Computed values

trigonal ZnO (P3m1), neutral vacant zinc site (Vac$_{\mathrm{Zn}}$) (site 1 of 6), 36-atom cell, O-rich / r2SCAN+D3(BJ)-ATM / formation energy 2.85 eV
La3PdGe3 (Imm2) / PET-OMat-S (machine-learned potential) / lowest optical phonon at the zone centre (negative if imaginary) 36.98 cm⁻¹
monoclinic AlGaBAs$_3$ (Cm) / HSE12s / theoretical widest gap near the Fermi level 1.299 eV / theoretical gap between filled and empty levels 1.299 eV
monoclinic HgCu$_2$SiS$_3$Te (Cm), antimony atom occupying a silicon lattice site (Sb$_{\mathrm{Si}}$), 1 in 4 / MACE-MPA-0 (machine-learned potential) / substitution energy 1.33 eV
tetragonal Rh$_8$V (100) (I4/mmm), 8.0 Å film / r2SCAN+SOC / work function 4.40 eV
tetragonal Zr$_2$La$_2$O$_5$Te$_2$ (101) (I4/mmm), 4.1 Å film / HISS / theoretical band gap 1.63 eV
trigonal Sn$_2$NiAuPd (P3m1), lead atom occupying a tin lattice site (Pb$_{\mathrm{Sn}}$) (next to 3 Ni and 3 Pd), 1 in 12 / DFT (r2SCAN) / density of states within about 0.4 eV of the Fermi level 0.357 states/eV per atom
tetragonal Ti$_3$HfC$_2$N$_2$ (110) (P4mm), 10.9 Å film / DFT (PBEsol) / density of states within about 0.2 eV of the Fermi level 0.275 states/eV per atom